formula, symmetry, method, total magnetic moment per atom [μB/atom]
Fe4Ti2O9, P1, r2SCAN, 0.53
Ag2MgSiSe2S2, C2, r2SCAN, 0.00
CoAl3O6, R3, r2SCAN+U, 0.00
Ti2CdC, P63/mmc, PBEsol, 0.00
YMnGe, Pnma, r2SCAN, 0.00
Ca2Si2AsP3, Cmm2, r2SCAN, 0.00
YAlS3, Ama2, r2SCAN+rVV10, 0.00
Mn3Cu, Cmcm, r2SCAN, 0.91
La2TiN3, Cmcm, r2SCAN, 0.00
LiFeF3, Cmc21, r2SCAN, 0.00
KY2CuSe4, Cmcm, r2SCAN, 0.00
Cs2CrSe3, Cmcm, r2SCAN, 0.33